First-principles data

| compound | case | functional | remark | minimum P-Si internuclear distance [Å] | minimum P-Ti internuclear distance [Å] | phosphorus solute charge by Bader partitioning [e] | normal expansion relative to the clean grain boundary [Å] |
|---|---|---|---|---|---|---|---|
| P substituting for Si at the (011) twin boundary in C54 TiSi₂ | 3.53 solute atoms per nm², with a the shortest axis and c the longest | DFT (r2SCAN) | the solute's site lies off the boundary plane | 2.46 | 2.50 | -1.18 | -0.03 |